{"compound": "Bi2 Nd1 Rb3 S6", "space_group": "C2/m", "method": "r2SCAN+rVV10", "ΔH_f [eV/atom]": -1.3}
{"compound": "C9H19AlN2", "space_group": "Pmmn", "method": "r2SCAN+rVV10", "ΔH_f [eV/atom]": -0.2}
{"compound": "ScZnIn2", "space_group": "Ama2", "method": "r2SCAN", "ΔH_f [eV/atom]": -0.3}
{"compound": "antimony phosphide (SbP)", "space_group": "C2/m", "method": "r2SCAN+rVV10", "ΔH_f [eV/atom]": 0.1}
{"compound": "Ni5 Pt1", "space_group": "Cm", "method": "r2SCAN", "ΔH_f [eV/atom]": 0.0}
{"compound": "Ag4 Pd1 Sc5", "space_group": "P4/mmm", "method": "r2SCAN", "ΔH_f [eV/atom]": -0.4}
{"compound": "Ir1 Nb1 Ta2", "space_group": "Ama2", "method": "r2SCAN", "ΔH_f [eV/atom]": -0.5}
{"compound": "ytterbium(II) fluoride (YbF2)", "space_group": "P42/mnm", "method": "r2SCAN", "ΔH_f [eV/atom]": -3.9, "expt.": "YbF2 (Fm-3m): formation enthalpy -1184 kJ/mol (298 K)"}
{"compound": "Au2 Ba3 In4", "space_group": "C2/m", "method": "r2SCAN", "ΔH_f [eV/atom]": -0.7}
{"compound": "BaThS3", "space_group": "Pnma", "method": "r2SCAN+rVV10", "ΔH_f [eV/atom]": -2.4}
{"compound": "SrFe2Si2", "space_group": "Fddd", "method": "r2SCAN", "ΔH_f [eV/atom]": -0.2}
{"compound": "Ag1 F6 Ir1", "space_group": "I-4m2", "method": "r2SCAN", "ΔH_f [eV/atom]": -1.6}
{"compound": "Ga1 Mo1 O6 W1", "space_group": "Pc", "method": "r2SCAN+U", "ΔH_f [eV/atom]": -2.1}
{"compound": "Cs3 La1 Se6 Tm2", "space_group": "C2/m", "method": "r2SCAN+rVV10", "ΔH_f [eV/atom]": -2.0}
{"compound": "C4H3NO4S4", "space_group": "P21/c", "method": "r2SCAN+rVV10", "ΔH_f [eV/atom]": -0.4}
{"compound": "C6H11N7O4", "space_group": "P-1", "method": "r2SCAN+rVV10", "ΔH_f [eV/atom]": -0.5}
{"compound": "Cs2RbAs2", "space_group": "C2/c", "method": "r2SCAN+rVV10", "ΔH_f [eV/atom]": -0.5}
{"compound": "Au1 Te2 Y3", "space_group": "Fddd", "method": "r2SCAN+rVV10", "ΔH_f [eV/atom]": -1.3}
{"compound": "Cu2 Pt1 Sc1", "space_group": "Pmmn", "method": "r2SCAN", "ΔH_f [eV/atom]": -0.6}
{"compound": "MgNiCoO4", "space_group": "Imma", "method": "r2SCAN+U", "ΔH_f [eV/atom]": -1.7}
{"compound": "Au1 Bi2 F12", "space_group": "P-1", "method": "r2SCAN+rVV10", "ΔH_f [eV/atom]": -1.8}
{"compound": "Nd2 Re3 Si5", "space_group": "P4/mnc", "method": "r2SCAN", "ΔH_f [eV/atom]": -0.6}
{"compound": "Nb5 Rh1 Te12", "space_group": "C2/m", "method": "r2SCAN+rVV10", "ΔH_f [eV/atom]": -0.5}
{"compound": "CaScAgAu", "space_group": "P4mm", "method": "r2SCAN", "ΔH_f [eV/atom]": -0.6}
{"compound": "Au2 Ca2 Mg1", "space_group": "P4/mbm", "method": "r2SCAN", "ΔH_f [eV/atom]": -0.7}
{"compound": "Er1 Sc2 Se6 Tl3", "space_group": "C2/m", "method": "r2SCAN+rVV10", "ΔH_f [eV/atom]": -1.5}
{"compound": "La2CuZnO6", "space_group": "R-3", "method": "r2SCAN", "ΔH_f [eV/atom]": -2.4}
{"compound": "Al1 Nb1 Pd2", "space_group": "P4/mmm", "method": "r2SCAN", "ΔH_f [eV/atom]": -0.6}
{"compound": "Ba1 Mg1 Pd1 Sn2", "space_group": "P4/nmm", "method": "r2SCAN", "ΔH_f [eV/atom]": -0.7}
{"compound": "VFeCoRh", "space_group": "I-4m2", "method": "r2SCAN", "ΔH_f [eV/atom]": -0.2}
{"compound": "NaLiMnSe3", "space_group": "P21/m", "method": "r2SCAN", "ΔH_f [eV/atom]": -1.0}
{"compound": "As1 Ca1 La1 Te1", "space_group": "R3m", "method": "r2SCAN+rVV10", "ΔH_f [eV/atom]": -1.8}